Computed values

r2SCAN on HSE06 geometries predicts that the point defect Co_C in carbon (#227) (charge 0, spin 1/2, about C2v symmetry, nucleus: C with 4 C at 1.54 to 1.55 Å, 2.99 Å from the atom with the most spin, mean of 4 alike) (remark: in a test radical the isotropic part was over 25% off the all-electron value) has an A_iso(¹³C) of 5.72 MHz and a ¹³C anisotropic hyperfine parameter b (A∥ = a + 2b) of 0.80 MHz.